## hexagonal BaAgZn (P63/mmc)
DFT (r2SCAN) results
unscreened Drude plasma frequency ħω_p: 4.78 eV
lowest bare plasma energy over all polarisations: 4.01 eV
energy of the lowest plasmon mode: 7.45 eV
plasmonic quality factor −ε_1/ε_2 at 633 nm: 1.2
solar absorptance of an opaque sample: 31 %
VLT (10 nm film): 44 %

## cubic ScPdAgIn (F-43m)
DFT (r2SCAN) results
unscreened Drude plasma frequency ħω_p: 4.94 eV
energy of the lowest plasmon mode: 11.65 eV
plasmonic quality factor −ε_1/ε_2 at 633 nm: 0.60
solar absorptance of an opaque sample: 42 %
VLT (10 nm film): 50 %
mean imaginary part of the interband dielectric function from 800 to 2500 nm: 29

## tetragonal MnPt5Ga (P4/mmm)
DFT (r2SCAN) results
unscreened Drude plasma frequency ħω_p: 5.45 eV
lowest bare plasma energy over all polarisations: 4.91 eV
energy of the lowest plasmon mode: 22.85 eV
plasmonic quality factor −ε_1/ε_2 at 633 nm: 0.12
solar absorptance of an opaque sample: 36 %
VLT (10 nm film): 17 %

## rhombohedral Tb2PtAl6Si4 (R-3m)
DFT (r2SCAN) results
unscreened Drude plasma frequency ħω_p: 3.99 eV
lowest bare plasma energy over all polarisations: 2.04 eV
energy of the lowest plasmon mode: 16.09 eV
solar absorptance of an opaque sample: 48 %
VLT (10 nm film): 23 %
spectral extent of optical hyperbolicity: 0.07 eV

## tetragonal Sc4Rh3Pd (P4/mmm)
DFT (r2SCAN) results
unscreened Drude plasma frequency ħω_p: 4.71 eV
lowest bare plasma energy over all polarisations: 3.79 eV
energy of the lowest plasmon mode: 10.84 eV
plasmonic quality factor −ε_1/ε_2 at 633 nm: 0.49
solar absorptance of an opaque sample: 40 %
VLT (10 nm film): 48 %

## tetragonal Sc4HfNi5 (P4/mmm)
DFT (r2SCAN) results
unscreened Drude plasma frequency ħω_p: 5.65 eV
lowest bare plasma energy over all polarisations: 5.16 eV
energy of the lowest plasmon mode: 13.62 eV
solar absorptance of an opaque sample: 42 %
VLT (10 nm film): 45 %
spectral extent of optical hyperbolicity: 0.00 eV

## orthorhombic HoAl (Pbcm)
DFT (r2SCAN) results
unscreened Drude plasma frequency ħω_p: 2.35 eV
lowest bare plasma energy over all polarisations: 1.66 eV
energy of the lowest plasmon mode: 14.06 eV
plasmonic quality factor −ε_1/ε_2 at 633 nm: 0.17
solar absorptance of an opaque sample: 42 %
VLT (10 nm film): 25 %

## tetragonal MgTi2Rh3 (P4/mmm)
DFT (r2SCAN) results
unscreened Drude plasma frequency ħω_p: 3.48 eV
lowest bare plasma energy over all polarisations: 1.94 eV
energy of the lowest plasmon mode: 10.75 eV
solar absorptance of an opaque sample: 46 %
VLT (10 nm film): 26 %
spectral extent of optical hyperbolicity: 0.00 eV